{"compound": "B2 AuZn", "space_group": "Pm-3m", "system": "-3.6% biaxial strain in the (001) plane, other dimensions held", "method": "PBEsol+SOC", "electronic DOS in a window of about ±0.2 eV centered on the Fermi energy [states/eV per atom]": 0.226, "average Fermi velocity [10⁵ m/s]": 15.02}